First-principles data

Q: What does HSE06 give for LaAlIn$_2$O$_6$ (#148)?
A: The theoretical minimum direct energy gap is 4.270 eV.

Q: What does AM05 give for Mg$_4$ZnO$_5$ (#166)?
A: The directional harmonic mean hole mass ⟨1/m$_h$*⟩⁻¹ is 1.153 m_e.

Task: estimate the HSEsol result for Cu$_2$SiSe$_3$ (#44) (under an applied pressure of 1 GPa) (remark: doubtful).
Answer: theoretical minimum direct energy gap 0.691 eV

Task: estimate the r²SCAN+SOC result for W$_3$Ta$_8$Mo (#71) (under an applied pressure of 8 GPa).
Answer: atomic volume 16.6 Å^3/atom

Q: What does HSE06 give for ScNi4Ga (Cmmm)?
A: The lowest optical phonon frequency at Γ (imaginary shown as negative) is 79.12 1/cm.

Q: What does r2SCAN give for CaGa2Sb2O7 (R32)?
A: The formation energy from the elements is -1.99 eV atom⁻¹.

Q: What does r2SCAN give for NbV$_2$Au$_9$ (#164)?
A: The formation energy from the elements is 0.06 eV atom⁻¹.

Task: estimate the r²SCAN+D3(BJ) result for Au$_2$SiTe$_3$ (#36).
Answer: lowest optical phonon frequency at Γ (imaginary shown as negative) 17.07 1/cm

Task: estimate the HSE06 result for Ga$_4$Bi$_2$AsSb (#156).
Answer: atomic volume 28.9 Å^3/atom

Q: What does r2SCAN give for PbMgSSe (#12)?
A: The formation energy from the elements is -1.02 eV atom⁻¹.

Task: estimate the r²SCAN+SOC result for Ta$_5$Pt (#12).
Answer: density of states N(E) averaged over approximately E$_F$ ± 0.2 eV 0.599 states/eV per atom

Task: estimate the r²SCAN+D3(BJ) result for SbH (#40).
Answer: D$_{calc}$ 4.994 g/cc, average nearest-neighbor distance 1.727 Å, a-axis lattice constant 4.349 Å, unit cell dimension b 4.636 Å, c 8.098 Å and mean first-shell distance ⟨R⟩ for the Sb site 1.727 Å

Q: What does HSE06 give for Au$_3$InSnBi (#146)?
A: The density of states N(E) averaged over approximately E$_F$ ± 0.2 eV is 0.338 states/eV per atom.

Task: estimate the PBEsol result for YLu3Al4 (Im-3m).
Answer: density of states N(E) averaged over approximately E$_F$ ± 0.4 eV 0.441 states/eV per atom, Voigt–Reuss–Hill shear modulus 39.24 GPa, VRH-averaged elastic modulus E 99.32 GPa, maximum zone-centre vibrational frequency of the computational cell 288.0 1/cm, energy of mixing ΔE$_{mix}$ (reference states: YAl and LuAl, both in space group Pm$\bar{3}$m) 5.233 meV/atom and Poisson's ratio (Voigt–Reuss–Hill average) 0.266

Task: estimate the PET-OMAD-S (machine-learned potential) result for SrIn$_5$ (#216).
Answer: atomic volume 27.5 Å^3/atom

Q: What does PET-OMat-S (machine-learned potential) give for BaSrPdZn (#160)?
A: The elastic stiffness constant C$_{44}$ is 1.47 GPa, the Poisson's ratio (Voigt–Reuss–Hill average) is 0.398, the polycrystalline longitudinal elastic wave velocity v$_l$ is 2.873 km/s, the speed of sound (shear waves, polycrystal) is 1.185 km/s and the Debye temperature (elastic) is 120.4 K.